Computed values

Crystal & Space group & System & Functional & E$_m$(V_Be) [eV] \\
\hline
Be$_2$Rh$_3$Si & P-3m1, No. 164 & ion: Be, by: vacancy, directions: 1 & r2SCAN (on a learned potential's structures, which DFT didn't relax again where its forces were small, with any size correction from that potential's own relaxations) & 1.45 \\